Simulation summary

## non-crystalline SiO2 with 4.1 surface OH groups per square nanometer, reaction O-H* + Ru(tmm)(CO)3 → O-Ru(CO)3(tmm·H)* (Ru(tmm)(CO)3 = tricarbonyl(trimethylenemethane)ruthenium) at a full inhibitor layer of tris(dimethylamino)(methyl)silane (bound by SiMe(NMe2)3 + H* → SiC5H15N2* + C2H7N; 1.4 per nm²), less one molecule per cell,, 1.45 nm² surface unit cell
r²SCAN+rVV10 results
remark: one patch of a glass that a learned potential made; the slab has a lower form
transition-state H–C distance (reacting atoms): 1.26 Å
transition-state Ru–O distance (reacting atoms): 3.03 Å
transition-state O–H distance (reacting atoms): 1.51 Å
transition-state Ru–C distance (reacting atoms): 2.44 Å

## the aqueous cleavage of the Sn-O bond of Sn(OH)3-OSn(OH)2CH3 (a cluster model of a tin-oxo resist) by H3PO4, 3 further explicit waters, etchant at 1 mol/L, a path on which the metal first binds the new group
r²SCAN-D4/SMD//B3LYP-D4 results
remark: this method missed its lab check; no saddle was found, so a constrained structure stands in for it; in ωB97M-V/SMD it lies below a neighboring minimum, so is no barrier from that side; includes the metal's uptake of water; the metal may hold too few waters; forms with a further bridge, which can be much lower, were left out
free energy of the second transition state (Sn–O bond breaking) relative to the isolated reactants at 25 °C: -51.8 kJ/mol

## ZnO (zinc(II) oxide), point defect Cu_Zn, charge +1, spin 1, about C1 symmetry, nucleus: O with 1 Cu at 1.89 Å and 3 Zn at 2.03 to 2.04 Å, 1.89 Å from the atom with the most spin, mean of 2 alike
r²SCAN on HSE06 geometries results
eQV_zz/h at the ¹⁷O nucleus: -3.74 MHz
atomic spin population (Voronoi partitioning): 0.220 electrons

## defect complex of an oxygen vacancy and an added sulfur atom near the a-HfO2/a-In3GaZn2O8 heterointerface, 0.5 Å deep in a-In3GaZn2O8, measured from interface 1
hybrid DFT (HSE06) results
remark: one site in one model; not checked against measurements
sulfur binding energy (positive when bound, relative to the free atom) for a charge-conserving reaction at q = +1: 2.71 eV
sulfur binding energy (positive when bound, relative to the free atom) for a charge-conserving reaction at q = 0: 3.42 eV
E_bind of S (isolated-atom reference, positive = stable against loss of the atom), EF at the amorphous In3GaZn2O8 CBM: 3.42 eV

## N adlayer on IrSi(011) with Si termination, indexed with b < a < c, 1.57 nm² surface supercell
r²SCAN+rVV10//rev-vdW-DF2 results
remark: not checked against measurements; the surface itself rearranges; lies above a mixture of thinner and denser layers in rev-vdW-DF2
average formation energy per adsorbate at a coverage of 2.5 nm⁻², relative to gas-phase N2: 0.66 eV
average formation energy per adsorbate at a coverage of 5.1 nm⁻², relative to gas-phase N2: 0.61 eV

## additional H atom in a-Ta50N32O18, averaged over cells, excluding ZPE
DFT (r2SCAN) results
remark: not checked against measurements; for H in metallic glasses such barriers are mostly above the measured ones; a learned potential made the glass
energy barrier to permeation per permeating atom measured from gas-phase H2: 0.61 eV
activation energy of the diffusion coefficient: 1.25 eV

## *CH3OH → *CH2OH + *H on CH2CHCH2*-precovered Mo(110), 2.7 CH2CHCH2* nm⁻², 1.12 nm² surface supercell
rev-vdW-DF2 results
C-H bond length in the transition state (breaking bond): 1.52 Å
ν‡ (magnitude of the imaginary frequency, fixed slab): 1048 cm-1
net charge on the adsorbate at the saddle point (Bader partitioning): -0.48 e
ΔZPE‡ (forward): -0.20 eV

## GaAs (gallium(III) arsenide), point defect Si_i, defect charge +2, concentration 1e20 cm⁻³, carrier-phonon scattering not included
PBEsol (partly with r²SCAN force constants) + T-matrix and Boltzmann transport results
remark: the same calculation in r2SCAN missed its lab check on dopants that give free carriers; the defect's scattering is probably a little low; from a small supercell, whose images affect the defect strongly
κL (300 K, massless defect, IFC perturbation only): 24.9 W/m·K